{"compound": "hexagonal niobium selenide Nb3Se4", "space_group": "P63/m, hexagonal", "method": "r²SCAN+D4, for the best-conducting or the mean polarisation", "remark": "above a zero of ε1 at 0.75 eV that is too damped to count", "lowest plasmon resonance energy (max-conductivity or avg. polarization) [eV]": 20.70}
{"compound": "rhombohedral indium tantalum sulfide In2Ta3S6", "space_group": "R32, rhombohedral", "method": "r²SCAN, for the best-conducting or the mean polarisation", "remark": "above a zero of ε1 at 0.74 eV that is too damped to count", "lowest plasmon resonance energy (max-conductivity or avg. polarization) [eV]": 19.95}
{"compound": "orthorhombic Ti-Pt-Zn compound TiPt4Zn3", "space_group": "Pmma, orthorhombic", "method": "r²SCAN, for the best-conducting or the mean polarisation", "remark": "above a zero of ε1 at 0.64 eV that is too damped to count", "lowest plasmon resonance energy (max-conductivity or avg. polarization) [eV]": 13.29}
{"compound": "tetragonal niobium phosphide Nb3P", "space_group": "P42/n, tetragonal", "method": "r²SCAN, for the best-conducting or the mean polarisation", "lowest plasmon resonance energy (max-conductivity or avg. polarization) [eV]": 21.14}
{"compound": "γ-Nb5Si3", "method": "r²SCAN, for the best-conducting or the mean polarisation", "remark": "above a zero of ε1 at 0.37 eV that is too damped to count", "lowest plasmon resonance energy (max-conductivity or avg. polarization) [eV]": 20.03}
{"compound": "monoclinic Hf-Cu-Ga compound Hf2CuGa3", "space_group": "Cm, monoclinic", "method": "r²SCAN, for the best-conducting or the mean polarisation", "remark": "above a zero of ε1 at 1.55 eV that is too damped to count", "lowest plasmon resonance energy (max-conductivity or avg. polarization) [eV]": 16.35}
{"compound": "hexagonal aluminum hafnium nitride AlHf4N3", "space_group": "P63/mmc, hexagonal", "system": "wavelength: 555, thickness: 200", "method": "PBEsol, for the best-conducting or the mean polarisation", "remark": "above a zero of ε1 at 0.40 eV that is too damped to count", "lowest plasmon resonance energy (max-conductivity or avg. polarization) [eV]": 18.35}
{"compound": "tetragonal Fe5Si2B", "space_group": "I4/mcm, tetragonal", "method": "r²SCAN, for the best-conducting or the mean polarisation", "remark": "above a zero of ε1 at 1.83 eV that is too damped to count", "lowest plasmon resonance energy (max-conductivity or avg. polarization) [eV]": 21.50}
{"compound": "1T-TiTe2", "space_group": "P-3m1", "method": "r²SCAN, for the best-conducting or the mean polarisation", "remark": "above a zero of ε1 at 0.51 eV that is too damped to count", "lowest plasmon resonance energy (max-conductivity or avg. polarization) [eV]": 6.21}
{"compound": "monoclinic yttrium platinum germanide Y3Pt4Ge6", "space_group": "P21/m, monoclinic", "method": "r²SCAN, for the best-conducting or the mean polarisation", "remark": "above a zero of ε1 at 1.51 eV that is too damped to count", "lowest plasmon resonance energy (max-conductivity or avg. polarization) [eV]": 16.73}
{"compound": "orthorhombic Nb-Co compound Nb5Co", "space_group": "Cmmm, orthorhombic", "method": "r²SCAN+rVV10, for the best-conducting or the mean polarisation", "lowest plasmon resonance energy (max-conductivity or avg. polarization) [eV]": 13.46}
{"compound": "NbNiAs", "space_group": "Pnma", "method": "r²SCAN, for the best-conducting or the mean polarisation", "remark": "above a zero of ε1 at 0.19 eV that is too damped to count", "lowest plasmon resonance energy (max-conductivity or avg. polarization) [eV]": 22.01}